1. MnTiSi$_2$ in Pmn2$_1$, #31: PET-OMat-S (machine-learned potential) (remark: without LO-TO splitting) maximum zone-center phonon frequency (no LO-TO splitting) 446 cm-1
2. Sc$_5$YN$_6$ in C2/m, #12: PET-OMAD-S (machine-learned potential) (remark: without LO-TO splitting) maximum zone-center phonon frequency (no LO-TO splitting) 615 cm-1
3. Zr$_5$C$_2$N$_3$ in C2/m, #12: PET-MAD-S 1.6 (machine-learned potential) (remark: without LO-TO splitting) maximum zone-center phonon frequency (no LO-TO splitting) 554 cm-1
4. CoVSi in F$\bar{4}$3m, #216: PBE (remark: without LO-TO splitting) maximum zone-center phonon frequency (no LO-TO splitting) 358 cm-1